Mn3FePt2 (P4/mmm) was studied in vdW-DF-cx, where its net magnetization equals 1.80 μB per atom.
Within PBEsol, Zr4ZnCdN (P-1) (on the lattice of Zr4ZnCdO) is found to have a D(E) averaged from about 0.4 eV below to about 0.4 eV above EF of 0.776 states/eV per atom.
Li3Cu3P2S8 (P1) was studied in HSE06, where its formation energy per atom equals -0.73 eV atom⁻¹.
Within MACE-MPA-0 (machine-learned potential), BePb4S5 (R-3m) is found to have a min. optical phonon freq. at Γ (imag. as negative) of -337.0 cm^-1.